Simulation summary

When P-doped ZnSe (F-43m, 6.9×10²⁰ cm⁻³, 3.12% of Se sites substituted) (periodically repeated neutral dopants, lattice constants fixed at the undoped r2SCAN values, no SOC) is calculated with r2SCAN meta-GGA (remark: the same calculation in HSE06 missed its lab check), the calculated bandgap shift upon doping, measured between the host-like band edges is -0.045 eV.

When a Ga atom (neighbours O at 1.82, 1.83 and 1.86 Å; H at 1.60 Å; nearest metal Ga at 3.13 Å; 1.6 Å from the defect) at an O vacancy with one H 2.1 Å away (charge -1; as H on metal; the missing O was bonded to 3 Ga; the metals nearest to the vacant site are Ga at 1.7 Å, In at 1.7 Å, Ga at 2.7 Å, Ga at 3.3 Å and Ga at 3.4 Å) in indium gallium oxide (amorphous, 1 In per 1 Ga) is calculated with r2SCAN meta-GGA (remark: such values missed their lab check; a learned potential made the glass; metals trap two of the electrons, and in HSE06 such forms are almost never as stable as charge +1; includes a lasting rearrangement of the glass), the C_Q(⁷¹Ga) is -11.5 MHz and the ηQ is 0.62.